With optB88-vdW//rev-vdW-DF2, we obtain for the reaction 1/2 [RuCl2(CO)3]2(g) + H2O(g) → Ru(s) + CO2(g) + 2 CO(g) + 2 HCl(g) (remark: this method missed its lab check, putting depositions too far uphill) an electronic energy of reaction of 2.51 eV, a reaction free energy ΔG(T = 200 °C, p_i = 1 bar for each gas) of -0.10 eV, a reaction free energy ΔG(T = 300 °C, p_i = 1 bar for each gas) of -0.58 eV and a reaction free energy ΔG(T = 400 °C, p_i = 1 bar for each gas) of -1.05 eV.
With RPBE//rev-vdW-DF2, we obtain for the net reaction ScI3 (gas) + 5/2 SiH2Cl2 (gas) ⟶ ScSi (solid) + 3/2 SiI2 (gas) + 5 HCl (gas) (remark: this method missed its lab check, putting depositions too far uphill) an electronic energy of reaction of 6.03 eV, a reaction free energy ΔG(T = 200 °C, p_i = 1 bar for each gas) of 4.12 eV, a reaction free energy ΔG(T = 300 °C, p_i = 1 bar for each gas) of 3.75 eV and a reaction free energy ΔG(T = 400 °C, p_i = 1 bar for each gas) of 3.38 eV.
Calculations on the reaction 5 Ti(N(CH3)2)4(g) + 3 SiH3N(CH3)2(g) → Ti5Si3(s) + 23 CH3NCH2(g) + 16 H2(g) with r2SCAN+rVV10//rev-vdW-DF2 (remark: this method missed its lab check, putting depositions too far uphill) yield an electronic energy of reaction of 34.13 eV, a reaction free energy ΔG(T = 200 °C, p_i = 1 bar for each gas) of 9.75 eV, a reaction free energy ΔG(T = 300 °C, p_i = 1 bar for each gas) of 5.52 eV and a reaction free energy ΔG(T = 400 °C, p_i = 1 bar for each gas) of 1.25 eV.
With r2SCAN+rVV10//rev-vdW-DF2, we obtain for the reaction ZrF4(g) + 4 SiCl4(g) + 8 H2(g) → ZrSi2(s) + 2 SiF2(g) + 16 HCl(g) (remark: this method missed its lab check, putting depositions too far uphill) an electronic energy of reaction of 15.76 eV, a reaction free energy ΔG(T = 200 °C, p_i = 1 bar for each gas) of 11.68 eV, a reaction free energy ΔG(T = 300 °C, p_i = 1 bar for each gas) of 10.84 eV and a reaction free energy ΔG(T = 400 °C, p_i = 1 bar for each gas) of 10.01 eV.
With RPBE//rev-vdW-DF2, we obtain for the reaction Zr(N(CH3)2)3Cp(g) + 39/8 [Al(CH3)2Cl]2(g) → ZrAl3(s) + 7/2 Al(CH3)2Cp(g) + 13/4 AlCl3(g) + 3 CH3NCH2(g) + 14 H2(g) (remark: this method missed its lab check, putting depositions too far uphill) an electronic energy of reaction of 16.69 eV, a reaction free energy ΔG(T = 200 °C, p_i = 1 bar for each gas) of 3.73 eV, a reaction free energy ΔG(T = 300 °C, p_i = 1 bar for each gas) of 1.60 eV and a reaction free energy ΔG(T = 400 °C, p_i = 1 bar for each gas) of -0.54 eV.
Calculations on the reaction Ti(N(CH3)2)4(g) + Si2H6(g) → TiSi2(s) + 2 HN(CH3)2(g) + 2 CH3NCH2(g) + 3 H2(g) with rev-vdW-DF2 (remark: this method missed its lab check, putting depositions too far uphill) yield an electronic energy of reaction of 2.00 eV, a reaction free energy ΔG(T = 200 °C, p_i = 1 bar for each gas) of -1.26 eV, a reaction free energy ΔG(T = 300 °C, p_i = 1 bar for each gas) of -1.88 eV and a reaction free energy ΔG(T = 400 °C, p_i = 1 bar for each gas) of -2.51 eV.
Calculations on the reaction 5 Ni(CH2CHCH2)Cp(g) + 13 Al(C2H5)3(g) → Ni5Al3(s) + 5 Al(C2H5)2Cp(g) + 5 Al(CH2CHCH2)(C2H5)2(g) + 19 C2H4(g) + 19/2 H2(g) with rev-vdW-DF2 (remark: this method missed its lab check, putting depositions too far uphill) yield an electronic energy of reaction of 7.78 eV, a reaction free energy ΔG(T = 200 °C, p_i = 1 bar for each gas) of -6.95 eV, a reaction free energy ΔG(T = 300 °C, p_i = 1 bar for each gas) of -9.52 eV and a reaction free energy ΔG(T = 400 °C, p_i = 1 bar for each gas) of -12.06 eV.
With rev-vdW-DF2, we obtain for the reaction Zr(N(CH3)2)4(g) → Zr(s) + 4 CH3NCH2(g) + 2 H2(g) (remark: this method missed its lab check, putting depositions too far uphill) an electronic energy of reaction of 6.55 eV, a reaction free energy ΔG(T = 200 °C, p_i = 1 bar for each gas) of 2.55 eV, a reaction free energy ΔG(T = 300 °C, p_i = 1 bar for each gas) of 1.85 eV and a reaction free energy ΔG(T = 400 °C, p_i = 1 bar for each gas) of 1.15 eV.
Calculations on the reaction Co(acac)2(g) + 2/3 Si3H8(g) → CoSi2(s) + 6/5 CH2CCCCH2(g) + 4 CO(g) + 109/15 H2(g) (acac: acetylacetonate) with RPBE//rev-vdW-DF2 (remark: this method missed its lab check, putting depositions too far uphill) yield an electronic energy of reaction of 7.73 eV, a reaction free energy ΔG(T = 200 °C, p_i = 1 bar for each gas) of -0.80 eV, a reaction free energy ΔG(T = 300 °C, p_i = 1 bar for each gas) of -2.26 eV and a reaction free energy ΔG(T = 400 °C, p_i = 1 bar for each gas) of -3.74 eV.
With optB88-vdW//rev-vdW-DF2, we obtain for the reaction 1/2 [Al(N(CH3)2)3]2(g) + NiCp(NO)(g) → NiAl(s) + CpH(g) + 3 CH3NCH2(g) + 1/2 N2(g) + H2O(g) (remark: this method missed its lab check, putting depositions too far uphill) an electronic energy of reaction of 1.84 eV, a reaction free energy ΔG(T = 200 °C, p_i = 1 bar for each gas) of -1.69 eV, a reaction free energy ΔG(T = 300 °C, p_i = 1 bar for each gas) of -2.35 eV and a reaction free energy ΔG(T = 400 °C, p_i = 1 bar for each gas) of -3.00 eV.
With r2SCAN+rVV10//rev-vdW-DF2, we obtain for the reaction Cu(hfac)2(g) + 3 (CH3)3CNH2(g) → Cu(s) + Hhfac(g) + 3 CH3C(CH2)CH3(g) + 3 HCN(g) + 2 CO(g) + 6 HF(g) (Hhfac: hexafluoroacetylacetone (enol), hfac: hexafluoroacetylacetonate) (remark: this method missed its lab check, putting depositions too far uphill) an electronic energy of reaction of 7.86 eV, a reaction free energy ΔG(T = 200 °C, p_i = 1 bar for each gas) of -1.52 eV, a reaction free energy ΔG(T = 300 °C, p_i = 1 bar for each gas) of -3.27 eV and a reaction free energy ΔG(T = 400 °C, p_i = 1 bar for each gas) of -5.02 eV.
Calculations on the reaction WOF4(g) + H2(g) + 4/3 NH3(g) → W(s) + 2/3 N2(g) + H2O(g) + 4 HF(g) with r2SCAN+rVV10//rev-vdW-DF2 (remark: this method missed its lab check, putting depositions too far uphill) yield an electronic energy of reaction of 3.41 eV, a reaction free energy ΔG(T = 200 °C, p_i = 1 bar for each gas) of 1.86 eV, a reaction free energy ΔG(T = 300 °C, p_i = 1 bar for each gas) of 1.53 eV and a reaction free energy ΔG(T = 400 °C, p_i = 1 bar for each gas) of 1.20 eV.
With r2SCAN+rVV10//rev-vdW-DF2, we obtain for the gas-to-solid reaction forming one NiSi2(s) from Ni(CH2CHCH2)2(g) and 14/15 Si3H8(g), with 4/5 SiH3CH2CHCH2(g), 9/5 C2H4(g) and 29/15 H2(g) as by-products (remark: this method missed its lab check, putting depositions too far uphill) an electronic energy of reaction of -2.25 eV, a reaction free energy ΔG(T = 200 °C, p_i = 1 bar for each gas) of -3.72 eV, a reaction free energy ΔG(T = 300 °C, p_i = 1 bar for each gas) of -4.02 eV and a reaction free energy ΔG(T = 400 °C, p_i = 1 bar for each gas) of -4.31 eV.
Calculations on the reaction TiI4(g) + 1/2 Si2Cl6(g) + 7/2 H2(g) → TiSi(s) + 3 HCl(g) + 4 HI(g) with RPBE//rev-vdW-DF2 (remark: this method missed its lab check, putting depositions too far uphill) yield an electronic energy of reaction of 4.89 eV, a reaction free energy ΔG(T = 200 °C, p_i = 1 bar for each gas) of 3.37 eV, a reaction free energy ΔG(T = 300 °C, p_i = 1 bar for each gas) of 3.07 eV and a reaction free energy ΔG(T = 400 °C, p_i = 1 bar for each gas) of 2.79 eV.
Calculations on the reaction 59/6 NiAl(s) + Ni(dmap)2(g) → 13/6 Ni5Al3(s) + 2/3 Al2O3(s) + 2 AlN(s) + 4 C(s) + 6 CH4(g) (dmap: 1-dimethylamino-2-propoxide) with r2SCAN+rVV10//rev-vdW-DF2 (remark: this method missed its lab check, putting depositions too far uphill) yield an electronic energy of reaction of -13.57 eV, a reaction free energy ΔG(T = 200 °C, p_i = 1 bar for each gas) of -17.03 eV, a reaction free energy ΔG(T = 300 °C, p_i = 1 bar for each gas) of -17.64 eV and a reaction free energy ΔG(T = 400 °C, p_i = 1 bar for each gas) of -18.23 eV.
Calculations on the reaction 27 Mo2N(s) + Mo((CH3)3CN)2(N(CH3)2)2(g) → 12 Mo2C(s) + 31 MoN(s) + 15 H2(g) with rev-vdW-DF2 (remark: this method missed its lab check, putting depositions too far uphill) yield an electronic energy of reaction of -6.20 eV, a reaction free energy ΔG(T = 200 °C, p_i = 1 bar for each gas) of -15.53 eV, a reaction free energy ΔG(T = 300 °C, p_i = 1 bar for each gas) of -16.76 eV and a reaction free energy ΔG(T = 400 °C, p_i = 1 bar for each gas) of -17.99 eV.
With RPBE//rev-vdW-DF2, we obtain for the reaction Co(CO)4(g) + SiHCl3(g) + H2(g) → CoSi(s) + 4 CO(g) + 3 HCl(g) (remark: this method missed its lab check, putting depositions too far uphill) an electronic energy of reaction of 3.23 eV, a reaction free energy ΔG(T = 200 °C, p_i = 1 bar for each gas) of 0.51 eV, a reaction free energy ΔG(T = 300 °C, p_i = 1 bar for each gas) of -0.01 eV and a reaction free energy ΔG(T = 400 °C, p_i = 1 bar for each gas) of -0.53 eV.
Calculations on the reaction Rh(acac)(CO)2(g) + 9/2 chd(g) → Rh(s) + 9/2 C6H6(g) + 4 CO(g) + 2 H2(g) + 3 CH4(g) (acac: acetylacetonate, chd: 1,3-cyclohexadiene) with optB88-vdW//rev-vdW-DF2 (remark: this method missed its lab check, putting depositions too far uphill) yield an electronic energy of reaction of 0.16 eV, a reaction free energy ΔG(T = 200 °C, p_i = 1 bar for each gas) of -5.76 eV, a reaction free energy ΔG(T = 300 °C, p_i = 1 bar for each gas) of -6.81 eV and a reaction free energy ΔG(T = 400 °C, p_i = 1 bar for each gas) of -7.86 eV.
Calculations on the reaction Ni(tmeda)Cl2(g) + 10/3 SiH2I2(g) → NiSi(s) + tmeda(g) + 5/3 SiI4(g) + 2/3 SiHCl3(g) + 3 H2(g) (tmeda: tetramethylethylenediamine) with r2SCAN+rVV10//rev-vdW-DF2 (remark: this method missed its lab check, putting depositions too far uphill) yield an electronic energy of reaction of -1.34 eV, a reaction free energy ΔG(T = 200 °C, p_i = 1 bar for each gas) of -2.48 eV, a reaction free energy ΔG(T = 300 °C, p_i = 1 bar for each gas) of -2.67 eV and a reaction free energy ΔG(T = 400 °C, p_i = 1 bar for each gas) of -2.88 eV.
With RPBE//rev-vdW-DF2, we obtain for the reaction MoBr4(g) + 4 SiH2I2(g) → MoSi2(s) + 2 SiBr2(g) + 8 HI(g) (remark: this method missed its lab check, putting depositions too far uphill) an electronic energy of reaction of 4.28 eV, a reaction free energy ΔG(T = 200 °C, p_i = 1 bar for each gas) of 0.95 eV, a reaction free energy ΔG(T = 300 °C, p_i = 1 bar for each gas) of 0.35 eV and a reaction free energy ΔG(T = 400 °C, p_i = 1 bar for each gas) of -0.26 eV.
With optB88-vdW//rev-vdW-DF2, we obtain for the reaction 26 HfSi(s) + Hf(N(CH3)2)3Cp(g) → 13 HfSi2(s) + 11 HfC(s) + 3 HfN(s) + 23/2 H2(g) (remark: this method missed its lab check, putting depositions too far uphill) an electronic energy of reaction of -10.23 eV, a reaction free energy ΔG(T = 200 °C, p_i = 1 bar for each gas) of -18.73 eV, a reaction free energy ΔG(T = 300 °C, p_i = 1 bar for each gas) of -19.89 eV and a reaction free energy ΔG(T = 400 °C, p_i = 1 bar for each gas) of -21.10 eV.
With RPBE//rev-vdW-DF2, we obtain for the reaction 5/3 Ni2Al3(s) + NiCl2(g) → 13/3 NiAl(s) + 1/3 [AlCl3]2(g) (remark: this method missed its lab check, putting depositions too far uphill) an electronic energy of reaction of -3.74 eV, a reaction free energy ΔG(T = 200 °C, p_i = 1 bar for each gas) of -3.22 eV, a reaction free energy ΔG(T = 300 °C, p_i = 1 bar for each gas) of -3.12 eV and a reaction free energy ΔG(T = 400 °C, p_i = 1 bar for each gas) of -3.01 eV.
Calculations on the reaction MoCp(CO)2(NO)(g) + 1/12 N2H4(g) → Mo(s) + 5/6 CpH(g) + 17/6 CO(g) + 7/12 N2(g) + 1/6 H2O(g) with rev-vdW-DF2 (remark: this method missed its lab check, putting depositions too far uphill) yield an electronic energy of reaction of 1.85 eV, a reaction free energy ΔG(T = 200 °C, p_i = 1 bar for each gas) of -0.74 eV, a reaction free energy ΔG(T = 300 °C, p_i = 1 bar for each gas) of -1.23 eV and a reaction free energy ΔG(T = 400 °C, p_i = 1 bar for each gas) of -1.72 eV.
Calculations on the reaction Ni(tmeda)Cl2(g) + 1/3 (CH3)2NNH2(g) → Ni(s) + tmeda(g) + 2/3 HCN(g) + 2 HCl(g) (tmeda: tetramethylethylenediamine) with r2SCAN+rVV10//rev-vdW-DF2 (remark: this method missed its lab check, putting depositions too far uphill) yield an electronic energy of reaction of 2.55 eV, a reaction free energy ΔG(T = 200 °C, p_i = 1 bar for each gas) of 0.43 eV, a reaction free energy ΔG(T = 300 °C, p_i = 1 bar for each gas) of 0.06 eV and a reaction free energy ΔG(T = 400 °C, p_i = 1 bar for each gas) of -0.31 eV.
Calculations on the reaction 4 W(s) + N2H4(g) → 2 W2N(s) + 2 H2(g) with optB88-vdW//rev-vdW-DF2 (remark: not checked against measurements) yield an electronic energy of reaction of -1.96 eV, a reaction free energy ΔG(T = 200 °C, p_i = 1 bar for each gas) of -2.81 eV, a reaction free energy ΔG(T = 300 °C, p_i = 1 bar for each gas) of -2.89 eV and a reaction free energy ΔG(T = 400 °C, p_i = 1 bar for each gas) of -2.97 eV.
Calculations on the gas–solid reaction PtF6(g) + 3/2 Si2H6(g) → Pt(s) + 3 SiF2(g) + 9/2 H2(g), written per PtF6 molecule with rev-vdW-DF2 (remark: this method missed its lab check, putting depositions too far uphill) yield an electronic energy of reaction of -12.03 eV, a reaction free energy ΔG(T = 200 °C, p_i = 1 bar for each gas) of -15.43 eV, a reaction free energy ΔG(T = 300 °C, p_i = 1 bar for each gas) of -16.08 eV and a reaction free energy ΔG(T = 400 °C, p_i = 1 bar for each gas) of -16.72 eV.
Calculations on the reaction 31 Ni(CH2CHCH2)2(g) + 6 Si2Cl6(g) + 18 H2(g) → Ni31Si12(s) + 31 CH3CHCH2(g) + 31 CH2CCH2(g) + 36 HCl(g) with RPBE//rev-vdW-DF2 (remark: this method missed its lab check, putting depositions too far uphill) yield an electronic energy of reaction of 7.97 eV, a reaction free energy ΔG(T = 200 °C, p_i = 1 bar for each gas) of -29.34 eV, a reaction free energy ΔG(T = 300 °C, p_i = 1 bar for each gas) of -36.69 eV and a reaction free energy ΔG(T = 400 °C, p_i = 1 bar for each gas) of -43.93 eV.
With r2SCAN+rVV10//rev-vdW-DF2, we obtain for the reaction 4 TiCpCl3(g) + 30 H2(g) → Ti(s) + 3 TiCl4(g) + 20 CH4(g) (remark: this method missed its lab check, putting depositions too far uphill) an electronic energy of reaction of -21.41 eV, a reaction free energy ΔG(T = 200 °C, p_i = 1 bar for each gas) of -11.76 eV, a reaction free energy ΔG(T = 300 °C, p_i = 1 bar for each gas) of -10.68 eV and a reaction free energy ΔG(T = 400 °C, p_i = 1 bar for each gas) of -9.49 eV.
Calculations on the reaction 2 Ni(EtCp)2(g) + 54 Al(CH3)2Cl(g) → Ni2Al3(s) + 24 AlH(CH3)2(g) + 27 Al(CH3)Cl2(g) + 18 C2H2(g) + 25 CH3(g) with optB88-vdW//rev-vdW-DF2 (remark: this method missed its lab check, putting depositions too far uphill) yield an electronic energy of reaction of 101.16 eV, a reaction free energy ΔG(T = 200 °C, p_i = 1 bar for each gas) of 68.64 eV, a reaction free energy ΔG(T = 300 °C, p_i = 1 bar for each gas) of 63.24 eV and a reaction free energy ΔG(T = 400 °C, p_i = 1 bar for each gas) of 57.78 eV.
Calculations on the reaction 4 Ru(Me-amd)2(CO)2(g) + 3 SiCl4(g) + 10 H2(g) → Ru4Si3(s) + 8 CH3NCCH2(g) + 4 C2H4(g) + 8 CO(g) + 12 HCl(g) + 8 NH3(g) (Me-amd: N,N'-dimethylacetamidinate) with rev-vdW-DF2 (remark: this method missed its lab check, putting depositions too far uphill) yield an electronic energy of reaction of 25.03 eV, a reaction free energy ΔG(T = 200 °C, p_i = 1 bar for each gas) of 6.34 eV, a reaction free energy ΔG(T = 300 °C, p_i = 1 bar for each gas) of 2.66 eV and a reaction free energy ΔG(T = 400 °C, p_i = 1 bar for each gas) of -0.98 eV.
With optB88-vdW//rev-vdW-DF2, we obtain for the reaction Ta(N(CH3)2)5(g) + 31/9 [Al(CH3)2Cl]2(g) + 2 H2(g) → Al3Ta(s) + 4/9 Al(CH3)3(g) + 31/9 Al(CH3)Cl2(g) + 5 CH3NCH2(g) + 9 CH4(g) (remark: this method missed its lab check, putting depositions too far uphill) an electronic energy of reaction of 5.68 eV, a reaction free energy ΔG(T = 200 °C, p_i = 1 bar for each gas) of -2.45 eV, a reaction free energy ΔG(T = 300 °C, p_i = 1 bar for each gas) of -4.05 eV and a reaction free energy ΔG(T = 400 °C, p_i = 1 bar for each gas) of -5.63 eV.
Calculations on the reaction Ni(CO)4(g) → Ni(s) + 2 C(s) + 2 CO2(g) with optB88-vdW//rev-vdW-DF2 (remark: this method missed its lab check, putting depositions too far uphill) yield an electronic energy of reaction of -2.10 eV, a reaction free energy ΔG(T = 200 °C, p_i = 1 bar for each gas) of -2.24 eV, a reaction free energy ΔG(T = 300 °C, p_i = 1 bar for each gas) of -2.28 eV and a reaction free energy ΔG(T = 400 °C, p_i = 1 bar for each gas) of -2.31 eV.